Compound	Symmetry	System	Theory	Remark	Isotropic hyperfine parameter a for ²⁷Al [MHz]	²⁷Al anisotropic hyperfine constant b (A∥ = a + 2b) [MHz]
wurtzite aluminum nitride	No. 186	vanadium replacing Al, charge +1, spin 1/2, about Cs symmetry, nucleus: Al with 4 N at 1.87 to 1.92 Å, 3.15 Å from the atom with the most spin, mean of 2 alike	PBEsol on HSE06 geometries	not a gapped ground state in this method; sensitive to the k-mesh; the isotropic part lacks core polarization	13.0	1.08